Computed values

monoclinic HfO2 in P21/c, N on O's site next to interstitial Li by HSE06 (remark: N_O–Li_i(+6) may not be converged; N_O(+5) may not be converged) => pairing energy (N_O^••••• + Li_i^• → (N_O–Li_i)^••••••, energy released on pairing) -0.32 eV